1. dissociation of adsorbed CH2CCH2 into adsorbed CH2CCH and H on Pt(111): harmonic transition-state theory on optB88-vdW//rev-vdW-DF2 (remark: the same calculation in rev-vdW-DF2 missed its lab check on barriers) log10 of the forward rate constant in s⁻¹ at 200 °C 5.0, log10 of the forward rate constant in s⁻¹ at 300 °C 6.4, log10 of the forward rate constant in s⁻¹ at 400 °C 7.4, lg(k_rev/s⁻¹) at 300 °C, site-normalised, unit coverages 6.3, log₁₀ of the surface reaction probability per collision from the gas phase at 300 °C 0.0
2. pristine palladium (111) substrate, C atom (bonded to 3 H and C) of intact adsorbed acetic acid, 0.95 nm⁻² coverage: r2SCAN ΔSCF on r2SCAN+rVV10 geometries (remark: the hole is probably overscreened in this small cell; a charge-transfer final state, so the main line may lie higher) C 1s core-level binding energy (CLBE, Fermi-level reference, aligned to one measured peak) 285.73 eV
3. antiferrodistortive strontium titanium oxide, Ru substitutional on Ti, spin magnetic moments of 2 and 3 μB in charge states +2 and +1, respectively: r2SCAN + one-dimensional multiphonon theory with HSE06 coupling (remark: depends on the cell's size; may include a distortion of the host itself; other routes probably dominate; such values missed their lab check badly, and real capture can be far faster) electron trapping cross-section at room temperature, direct multiphonon mechanism, trap charge +2 before capture 4.1e-22 cm²
4. cubic zinc(II) sulfide, Mg interstitial: r²SCAN (remark: this charge state isn't settled) distance between Mg and its nearest neighbor S in the +1 charge state 2.42 angstrom
5. fluorinated monoclinic HfO2(-111), with 18.3 F per nm², recoil ejection of F from the surface, kick 50° from the outward normal at a random open azimuth to the F atom, which has 1 F-Hf bond to the surface and is outermost, 1.31 nm² cell at 0 K: r²SCAN F–Hf distance (bond to the surface, before recoil) 1.88 angstrom, q(F) of the kicked atom (Bader partitioning, before recoil) -0.64 e, average Bader charge on the bonded Hf neighbours prior to recoil 2.73 e
6. Si(001) with an overlayer of Si4O5N2, N atom (bonded to 3 Si at 1.70 to 1.74 Å; 2.4 Å from the defect's centre; 2.1 Å into the amorphous Si4O5N2 from the interface) at a Si dangling bond (backed by two N and one O) with added Cl (charge 0; 2.3 Å into the amorphous Si4O5N2 from the interface) in a stack: PBEsol ΔSCF on HSE06 geometries (remark: atoms' shifts narrowly missed their lab check; one small model of the interface) nitrogen 1s binding energy minus its average over the interior of the amorphous Si4O5N2 lacking the defect -0.21 eV, initial-state (IS) core-level shift ΔEIS of N 1s, with the mean binding energy inside the defect-free amorphous Si4O5N2 taken as zero -0.03 eV, final-state contribution to the N 1s core-level shift relative to the mean line inside defect-free amorphous Si4O5N2 -0.18 eV
7. Ge monomer on Mg(0001): r2SCAN+rVV10 minimum adatom–Mg distance at the TS of the lowest-barrier hop 2.65 angstrom, transition-state height above the clean surface's topmost atom, for the lowest-barrier hop 1.83 angstrom, absolute value of the Hirshfeld-projected spin moment on the adatom, easiest-hop TS 0.00 μB
8. hydrogen-passivated Si0.5Ge0.5(100)-2×1 surface (one H on each dimer atom), Cl atom (in Cl3Ga; bonded to Ga, and to Si of the surface) of reacted GaCl3 (inserted into a surface Ge-Si bond), 0.82 nm⁻² coverage: PBEsol ΔSCF on r2SCAN+rVV10 geometries (remark: its lab check passed, but had no case like this; one random arrangement of the alloy; other products may be lower) Cl 2p3/2 BE (vs. E_vac of the adsorbate-free surface, one-point calibration to experiment) 204.34 eV